amorphous Ga-Zn mixed oxide with a molar Ga-to-Zn ratio of 2:1, Ga atom (bonded to 4 O; 3.61 Å from the defect) at interstitial H (charge -1; as a hydroxyl; nearest metals Ga at 2.4 Å, Ga at 2.5 Å, Ga at 2.6 Å, Ga at 2.8 Å and Zn at 3.0 Å) by HSE06 on r2SCAN geometries (remark: such values missed their lab check; a learned potential made the glass; metals trap two of the electrons; includes a lasting rearrangement of the glass) => quadrupole coupling C_Q of ⁷¹Ga -16.9 MHz
amorphous Ga-Zn oxide (Ga:Zn = 5:1), Ga atom (with a share of the trapped electrons; neighbours O at 1.88, 1.90 and 1.97 Å; nearest metal Ga at 2.49 Å; 1.21 Å from the defect) at an O vacancy (charge 0; the missing O was bonded to 3 Ga; nearest metals Ga at 1.2 Å, Ga at 1.7 Å, Ga at 2.6 Å, Ga at 3.1 Å and Ga at 3.1 Å) by r2SCAN (remark: such values missed their lab check; a learned potential made the glass; includes a lasting rearrangement of the glass) => quadrupole coupling C_Q of ⁷¹Ga 26.4 MHz, field-gradient asymmetry η 0.71